{"formula": "TaNbO5", "sg": "Pm, no. 6", "case": "neutral oxygen vacancy (V(O)) (site 5 of 5), simulation box of 28 atoms", "xc": "PBEsol", "remark": "doubtful: the moment doesn't fit the electron count, so bands are partly filled on this k-mesh", "cell spin magnetic moment [μ_B]": 0.997, "largest on-site spin moment [μ_B]": 0.375}
{"formula": "IrPt2", "sg": "Immm", "case": "(001) surface, 8.3 Å film", "xc": "PBE", "average DOS within approximately ±0.2 eV of the Fermi level [states/eV per atom]": 2.016}
{"formula": "PbCdTe2", "sg": "R-3m", "case": "(11-20) surface, 4.4 Å film", "xc": "PBEsol", "E_vac − E_CBM [eV]": 3.93}
{"formula": "cubic BaTiO3", "sg": "Pm-3m", "xc": "r2SCAN", "calculated bandgap [eV]": 2.15, "observed": "band gap = 3.41 eV (thermal gap from high-temperature equilibrium conductivity (above 600 C), conductivity minimum vs PO2)"}
{"formula": "B2 cobalt monoaluminide", "sg": "Pm-3m, no. 221", "xc": "LDA", "formation energy from the elements [eV per atom]": -0.65, "observed": "formation enthalpy = -113 kJ/mol"}
{"formula": "L12 Fe3Pd(111)", "sg": "Pm-3m, no. 221", "case": "slab thickness = 8.6 Å", "xc": "MEAM (force field)", "surface formation energy [J m⁻²]": 1.98}
{"formula": "Zn2SiO4", "sg": "I-42d", "case": "(110) surface, 7.5 Å film", "xc": "PBE", "E_vac − E_CBM [eV]": 5.28}
{"formula": "YHg", "sg": "Pm-3m", "case": "neutral Hg interstitial, 32-atom cell, Y-rich", "xc": "PET-MAD-S 1.6 (machine-learned potential)", "ΔEf [eV]": 3.40}
{"formula": "C49 HfSi2", "sg": "Cmcm", "case": "(110) surface, 7.1 Å film", "xc": "PBE", "average DOS within approximately ±0.2 eV of the Fermi level [states/eV per atom]": 0.428}
{"formula": "SiC3", "sg": "P-4m2, no. 115", "xc": "LDA", "calculated bandgap [eV]": 1.34}
{"formula": "Mo3WO12", "sg": "P1, no. 1", "xc": "PET-OMat-S (machine-learned potential)", "Debye temperature ΘD from the average sound velocity [K]": 349.9}
{"formula": "SnSiC2", "sg": "P-6m2, no. 187", "xc": "rVV10", "lattice parameter a [Å]": 3.404, "lattice parameter c [Å]": 7.167, "theoretical density [g/cm3]": 3.945, "average nearest-neighbour interatomic distance [Å]": 1.965, "avg. distance from Sn to its 3 NNs [Å]": 1.965}